Simulation summary

r2SCAN run on low-density amorphous InGaZnO₄ (5.53 g/cm³), Zn atom (neighbours O at 1.90, 1.94, 2.03 and 2.09 Å; nearest metal In at 2.92 Å; 4.38 Å from the defect) at an O vacancy holding one H (charge 0; as H on metal; the missing O was bonded to 2 In, 1 Ga and 1 Zn; nearest metals Zn at 1.6 Å, In at 2.1 Å, In at 2.7 Å, Ga at 3.2 Å and Zn at 3.5 Å) (remark: a learned potential made the glass; this form is never the stable one in HSE06) finished: integrated s spin density within the atom's PAW sphere = 0.002 electrons, p-electron spin moment of the atom within its PAW sphere = 0.001 electrons, local d spin magnetization in the PAW sphere = 0.002 electrons